Computed values

CH2CHCH(CH2)O* → CH2CCH(CH2)O* + H* on Rh(100) was studied in harmonic transition-state theory on RPBE//rev-vdW-DF2, where its log10 of the rate constant of the forward reaction in s⁻¹ at 200 °C equals 5.0, its log10 of the rate constant of the forward reaction in s⁻¹ at 300 °C equals 6.5, its log10 of the rate constant of the forward reaction in s⁻¹ at 400 °C equals 7.5 and its log10 of the reverse reaction rate per site in s⁻¹ at unit coverages and 300 °C equals 7.6. Within harmonic transition-state theory on optB88-vdW//rev-vdW-DF2, the reaction Ir(C2H4)2(acac)* + O* → Ir(C2H4)2* + CH3C(O)2CHC(CH3)O* on Ir(111) precovered with 7.4 O per nm² (1.61 nm² cell, acac: acetylacetonate) (remark: the same calculation in rev-vdW-DF2 missed its lab check on clean surfaces' barriers; only an estimate, as no saddle converged; may be too fast, as any rise to the separated fragments isn't counted) is found to have a log10 k_fwd (s⁻¹ per site, unit coverages) at 200 °C of -8.7, a log10 k_fwd (s⁻¹ per site, unit coverages) at 300 °C of -4.5 and a log10 k_fwd (s⁻¹ per site, unit coverages) at 400 °C of -1.5. Within harmonic transition-state theory on optB88-vdW//rev-vdW-DF2, the elementary step HCOOH* → HCOO* + H* on (CH3)3CN-covered Mo(321) with 3.0 preadsorbed (CH3)3CN per nm² (simulation cell of 1.67 nm² in the surface plane) (remark: the same calculation in rev-vdW-DF2 missed its lab check on clean surfaces' barriers; the layer rearranges into a lower form than its reference; the layer has a lower arrangement that the search missed; counts from the reactant's rearranged layer; the search may have missed a lower arrangement of the layer) is found to have a log10 of the rate constant of the forward reaction in s⁻¹ at 200 °C of 8.8, a log10 of the rate constant of the forward reaction in s⁻¹ at 300 °C of 9.6 and a log10 of the rate constant of the forward reaction in s⁻¹ at 400 °C of 10.1. SiCl3N(CH3)2* dissociation to SiCl2N(CH3)2* and Cl* on Mo/Si-terminated t-MoSi2(110) was studied in harmonic transition-state theory on rev-vdW-DF2 (remark: this method missed its lab check on barriers; no saddle was found on the path), where its log10 of the rate constant of the forward reaction in s⁻¹ at 200 °C equals 13.0, its log10 of the rate constant of the forward reaction in s⁻¹ at 300 °C equals 13.0, its log10 of the rate constant of the forward reaction in s⁻¹ at 400 °C equals 13.1, its log10 of the reverse reaction rate per site in s⁻¹ at unit coverages and 300 °C equals 6.9 and its log10 of the reaction probability per gas-surface collision at 300 °C equals 0.0.